With r²SCAN, we obtain for an In atom (bonded to 5 O; 3.69 Å from the defect) at interstitial H (charge +1; as a hydroxyl; nearest metals In at 2.6 Å, In at 2.6 Å, Zn at 2.8 Å, Ga at 3.0 Å and Ga at 3.0 Å) in amorphous InGaZnO4 of low density (5.53 g/cm³) (remark: such values missed their lab check, which had only other elements; a learned potential made the glass; the sign means little, as η is near 1) a ¹¹⁵In nuclear quadrupole coupling constant (C_Q) of -255 MHz and a η (EFG) of 0.92.